| crystal | symmetry | case | method | remark | electron–phonon coupling strength (Huang–Rhys factor) in charge state -1, from the geometry of charge state -2 | effective phonon energy at charge -1, -1/-2 configuration coordinate [meV] | electron–phonon coupling strength (Huang–Rhys factor) in charge state -2, from the geometry of charge state -1 | effective phonon energy at charge -2, -1/-2 configuration coordinate [meV] | emission linewidth at 0 K for hole capture by the -2 charge state [eV] |
|---|---|---|---|---|---|---|---|---|---|
| α-quartz SiO2 | P3221 | Au on Si's site, net spin 0 μB at charge -1 and 1 μB at charge -2 | HSE06 hybrid DFT | a lower electronic state was found; one vibration describes it poorly; such values missed their lab check | 88 | 19 | 100 | 18 | 0.50 |